Computed values

Formula	Space group	System	Method	Remark	Result
the reaction Sc(cyclo[C(CH2)CHCHCHCH])* → Sc* + cyclo[C(CH2)CHCHCHCH]* on Al/Sc-terminated Al3Sc(111) precovered with 12.1 N per nm²	-	1.16 nm² cell	optB88-vdW//rev-vdW-DF2	the same calculation in rev-vdW-DF2 missed its lab check on clean surfaces' barriers; the surface itself rearranges; the layer rearranges into a lower form than its reference; the layer has a lower arrangement that the search missed; counts from the reactant's rearranged layer; the top may be too high, as its layer is in a higher form than the reactant's; may include a further rebuilding of the surface	transition-state energy relative to the adsorbed reactant 2.70 eV
zinc blende InAs	-	B at an interstitial site (B_i), at the chemical-potential limit giving the lowest formation energy, Δμ(B) = -0.12 eV (elemental reference)	r²SCAN+rVV10 with HSE06 band edges	a lower state may be missing; not checked against measurements	formation energy at the VBM for charge state +3 3.13 eV; formation energy at the VBM for charge state +2 3.36 eV; formation energy at the VBM for charge state +1 3.23 eV; ΔH_f (E_F = E_VBM + E_g/2) 3.44 eV
zinc-blende GaAs	F-43m	O on As's site next to Si on As's site, charge 0, atom: O with 3 Ga at 2.02 Å, part of the defect	r2SCAN	-	ground-state q_Bader(O) -1.17 e
Pca2₁ ZrO2 with 3.12% Sr on cation sites, compensated by vacancies on 1.56% of O sites	-	film orientation (001), biaxial strain +3%, one Zr31SrO63 SQS, switching path: uniform, polar ↔ spacer layer swap	r²SCAN+rVV10	not checked against measurements; the path passes a structure below both polar states	energy barrier for polarization reversal 10.7 meV per formula unit
initially bare Si(111), with adatoms and rest atoms (2×2), after adsorbing 11.7 H per nm²	-	reaction H(g) → H(surface), 1.53 nm² cell	rev-vdW-DF2//r²SCAN+rVV10	r2SCAN+rVV10 missed its lab check on metals; a rebuilt layer, which a real surface needn't reach	mean energy of reaction for building up this coverage from zero -3.07 eV
amorphous SiO2 surface bearing 4.1 OH groups per nm²	-	reaction [C5H9O2]* + Ru(tmm)(CO)3 → [C5H9O2]Ru(tmm)(CO)2* + CO (Ru(tmm)(CO)3 = tricarbonyl(trimethylenemethane)ruthenium) at a full inhibitor layer of pivalic acid (bound by tBuCOOH + OH* → C5H9O2* + H2O; 2.8 per nm²), supercell area of 1.45 nm²	rev-vdW-DF2//r²SCAN+rVV10	not checked against measurements; one patch of a glass that a learned potential made; the slab has a lower form	ΔE_rxn (separated reactants → adsorbed products) 1.21 eV; reaction energy including product desorption, relative to the separated reactants 1.32 eV
slab model of the monoclinic HfO2 (010) surface (P21/c, free-standing, 2 cation layers)	-	before adsorption	one-shot HSE06 on r²SCAN+rVV10 orbitals and geometries	not checked against measurements; it may have no barrier to the lower form; only metastable; the k-mesh can miss a band edge	mean electron affinity χ of the two faces, referenced to the bulk conduction band minimum 2.38 eV
bare RuAl(110) following oxygen adsorption, 12.0 × 10¹⁴ cm⁻² O added	-	cell area 1.00 nm²	r²SCAN+rVV10	a rebuilt layer, which a real surface needn't reach; r2SCAN+rVV10's magnetism here may be an artefact; this coverage is unstable against its neighbours, or a lower structure was missed	mean Bader charge before modification of surface Al bonded to 1 O of the added atoms 2.16 e; mean net atomic charge (Bader) after modification, surface Al with 1 added O neighbours 2.25 e; initial mean bond distance to back-bonded Ru neighbours, intact bonds, for surface Al that takes up 1 added O 2.573 Å; average length of the unbroken Al–Ru back bonds after surface modification, for surface Al atoms with 1 added O attached 2.635 Å
MgSiO3 with an amorphous structure	-	one H2 molecule, diffusion bottleneck of a single cell, in an Mg1Si4O5 ring, centered 1.74 Å from the closest atom of the guest-free glass, closest contact d(H–O) = 2.10 Å	r²SCAN on r²SCAN+rVV10 geometries	not checked against measurements; a learned potential made the glass	bottleneck energy of the easiest permeation path through the glass, relative to the permeant in vacuum 1.42 eV; bottleneck energy of the easiest diffusion path through the glass, relative to the most stable site 1.45 eV
anatase TiO2 with 2 Y for Ti and 2 F for O in 8 formula units	-	lowest arrangement found, stress-free, space group P-1	PBEsol	not checked against measurements; the anatase cell is partly reconstructed	computed bandgap 2.5 eV
gaseous Ru(Me-amd)2(CO)2⁺	-	doublet, cation of: dicarbonylbis(N,N'-dimethylacetamidinato)ruthenium	ωB97X-D3(BJ)	-	largest angle subtended at Ru by C and N 167 °; narrowest N–Ru–N angle 62 °; largest ∠N–Ru–N 156 °
Cu2O(100) surface bearing 5.6 bridging OH groups per nm², representing the native oxide of copper	-	tricarbonyl(trimethylenemethane)ruthenium adsorbed on a full inhibitor layer of butylphosphonic acid (bound by BuPO3H2 + OH* → PC4H10O3* + H2O; 5.6 per nm²), 1.43 nm² periodic slab, gas held at 10 Pa	transition-state theory on rev-vdW-DF2//r²SCAN+rVV10	not checked against measurements; with estimated vibrations	log10(θ) at adsorption-desorption equilibrium for the intact molecule, 250 °C, reactions ignored -11.4
Mo-site Hf paired with a neighbouring Te vacancy in free-standing ML 2H-MoTe2	-	-	HSE06	such values missed their lab check	(+/0) charge transition level above the VBM 0.25 eV; donor ionization energy (+/0) 1.32 eV; defect level ε(+1/0) with respect to the vacuum level -4.97 eV; acceptor ionization energy (0/−) 0.63 eV; (0/−) charge transition level below the CBM 0.94 eV; defect level ε(0/-1) with respect to the vacuum level -4.59 eV
gaseous GeCl4(NH3)⁻	-	doublet, in loosely held pieces, anion of: amminetetrachlorogermanium	ωB97X-D3(BJ)	-	ZPE correction 1.109 eV
zinc blende Ge0.5Si0.5	F-43m, cubic	P at an interstitial site (P_i)	HSE06	a lower state may be missing; this method missed its lab check	(+/0) charge transition level above the VBM 0.41 eV; donor ionization energy (+/0) 0.68 eV; acceptor ionization energy (0/−) 0.68 eV; (0/−) charge transition level below the CBM 0.42 eV
α-In2Se3/α-In2Se3 bilayer (top layer fourfold side down, bottom layer fourfold side up) undergoing interlayer translation from AcBbA BcCaB to AcBbA CaAbC	-	in-plane lattice strained +2% along both axes, site letters run upward, cations lowercase and anions uppercase	rev-vdW-DF2	not checked against measurements	2D elastic tensor component C11 of one layer 57.4 N/m; 2D elastic tensor component C12 of one layer 21.7 N/m
TiSi2	Cmcm	jump of one host Si atom into a neighboring Si vacancy, 2.38 Å jump with fractional vector 0, 0.12, 0.5, from the 4c Si site whose nearest neighbor is Si at 2.38 Å to an equivalent one	r²SCAN + a wind-force scattering model	this method missed its lab check; the scattering model may not suit this case; its sign is often wrong in transition metals	electron-wind parameter K = ρZ_wind for I ∥ jump vector, counted negative when the wind drives the atom along the electron flow 42 μΩ-cm; electron-wind coefficient K = Z*_wind ρ for current along b (negative for a push along the electron flow) 27 μΩ-cm; electron-wind coefficient K = Z*_wind ρ for current along c (negative for a push along the electron flow) 54 μΩ-cm
six-coordinated surface site of ScF3(100)	-	reaction Sc* + F* + CH4(g) → Sc(CH3)* + HF(g) at a top Sc atom (originally bonded to 6 F), cell area 1.62 nm²	HSE06-D3(BJ)//r²SCAN+rVV10	not checked against measurements	ΔE_rxn for the ligand-uptake step 2.55 eV
low-density amorphous structure of InGaZnO4 at 5.24 grams per cubic centimetre	-	O atom (neighbours Ga at 1.89 Å (which has 4 O), In at 2.25 Å (5 O), In at 2.29 Å (5 O), In at 2.36 Å (5 O); 2.66 Å from the defect) at an O vacancy (charge +2; the missing O was bonded to 1 In, 1 Ga and 1 Zn; nearest metals In at 2.2 Å, Zn at 2.7 Å, Ga at 2.8 Å, Zn at 3.0 Å and Zn at 3.2 Å)	HSE06 on r²SCAN geometries	such values missed their lab check; a learned potential made the glass	¹⁷O C_Q -4.55 MHz; EFG tensor asymmetry 0.75
Pd2Si	P-62m	free-standing 1.12 nm thick (10-10) film, 14 atomic layers, both faces Pd-terminated and cut 0.34 Å above the next Si layer, 300 K, current along [1-210]	r2SCAN	not checked against measurements	ballistic conductance per unit width for a Fermi level shift of -0.2 eV 5.11 G₀/nm; ballistic conductance per unit width for a Fermi level shift of -0.1 eV 3.90 G₀/nm; ballistic conductance per unit width for a Fermi level shift of +0.1 eV 5.33 G₀/nm; ballistic conductance per unit width for a Fermi level shift of +0.2 eV 5.40 G₀/nm
substitutional Cr on the W site with an adjacent H adatom in freestanding single-layer 2H-WS2	-	-	rev-vdW-DF2	a lower bound, as the guest's own compounds aren't counted; not checked against measurements	E_form (neutral, W-rich, Cr ref. bcc Cr, H ref. H2 gas) 1.72 eV; E_form (neutral, S-rich, Cr ref. bcc Cr, H ref. H2 gas) -0.77 eV
HfSiO4	I41/amd	Sn on Hf's site, charge -2, atom: Sn with 8 O at 2.31 to 2.51 Å, part of the defect	HSE06 ΔSCF on r²SCAN geometries	such values missed their lab check, which had only other elements	Sn 3d binding energy minus that of tin substituting for hafnium in charge state 0 -3.47 eV
alpha-Al2O3	-	pair made of H at an interstitial site and a C dopant on an O site (H_i–C_O), lowest formation energy configuration for each q	HSE06	the supercell may bias an open shell's anisotropy; not checked against measurements	algebraically smallest eigenvalue of P_ij, the elastic dipole tensor, in the 0 charge state (positive if the crystal expands) 5.4 eV; intermediate eigenvalue of the elastic dipole tensor in charge state 0 (positive for lattice expansion) 6.5 eV; largest principal value of the elastic dipole tensor in charge state 0 (positive for lattice expansion) 19.1 eV
YAl	Cmcm, orthorhombic	Y randomly substituted for Al, concentration 12% on the aluminum sublattice, 6.2 per 100 sites overall	PBEsol	even the perfect host changes shape in PBEsol, so it may not keep this structure; a cell changed shape, which a film might not allow	electronic density of states at the Fermi energy, N(E_F) 1.1 states/(eV atom)
AlBrCl adsorbed on Al-terminated Al3Ti(110)	-	-	r²SCAN+rVV10//rev-vdW-DF2	the same calculation in rev-vdW-DF2 missed its lab check	formation energy referenced to solid Al and gas-phase HBr, HCl and H2 -3.64 eV
Co(CO)3* fragmentation step giving Co(CO)2* + CO* on a CoAl(110) slab with an Al/Co mixed termination	-	-	rev-vdW-DF2	this method missed its lab check; an earlier saddle may be higher	transition-state energy relative to the adsorbed reactant 0.38 eV
p(2×2) asymmetric-dimer reconstruction of clean Ge(100)	-	Cl atom (bonded to Hf; one of 3 alike) of intact adsorbed HfCl4, surface coverage 0.78 nm⁻²	r²SCAN on r²SCAN+rVV10 geometries	-	ground-state partial charge on Cl from Bader analysis -0.66 e; Bader atomic charge q(Cl) in the core-hole final state, hole charge counted 0.02 e; gain in QTAIM electron population of the adsorbate due to the core hole (exaggerates the charge transfer) 0.22; max–min spread in initial-state Cl 2p3/2 chemical shifts among like atoms 0.18 eV
atomic F adsorbed on bare monoclinic ZrO2(001)	-	coverage 0.93 per nm²	r²SCAN+rVV10	the surface is metastable, as it has a lower form; a bond of the surface opens	net charge of the adsorbed species by Bader partitioning -0.76 e; adsorbate-induced shift of the vacuum level 0.28 eV; absolute value of the Hirshfeld magnetic moment on the adsorbate 0.00 μB
Ru-for-Si substitution at the Σ11 (113)[1-10] symmetric tilt grain boundary in cubic fluorite-type CoSi2	-	preferred segregation site, areal solute density 1/0.94 nm⁻²	r2SCAN	-	shortest Ru-Si distance from the solute 2.40 Å; shortest Ru-Co distance from the solute 2.69 Å; Bader charge of the Ru solute -0.82 e; Hirshfeld magnetic moment on the Ru solute atom 0.00 μB; Voronoi cell volume of the Ru solute 12.8 Å^3
4H-SiC(0001), with one H on each top Si atom	-	bis(cyclopentadienyl)ruthenium adsorbed, 0.98 nm² cell, gas at 10 Pa	transition-state theory on rev-vdW-DF2//r²SCAN+rVV10	not checked against measurements; on the hexagonally stacked one of this polytype's two terraces	log10(θ) at adsorption-desorption equilibrium for the intact molecule, 250 °C, reactions ignored -9.3
Sn-doped tetragonal HfO2 (P42/nmc) with 25% of the cation sites substituted	-	σ = 0, single SQS configuration, Hf24Sn8O64	r2SCAN	not checked against measurements; the tetragonal cell is distorted, and is tetragonal only on average	shortest pseudocubic lattice parameter 5.063 Å; intermediate edge length of the pseudocubic cell 5.080 Å; long-axis lattice parameter of the pseudocubic cell 5.313 Å
Si-Si oxidation in Si(SiH3)F2-SiH3 (Si cluster model) by aqueous H2O2 + HCl	-	microsolvated by 3 additional waters, 1 M etchant with its components preassociated, oxidation via a stepwise route	ωB97M-V/C-PCM//B3LYP-D4	this method missed its lab check	activation free energy at 25 °C (largest rise from the reactants or any earlier minimum) 88.0 kJ mol⁻¹; base-10 logarithm of the per-bond Eyring rate in s⁻¹ at 25 °C and a pre-associated etchant concentration of 1 mol L⁻¹ -2.6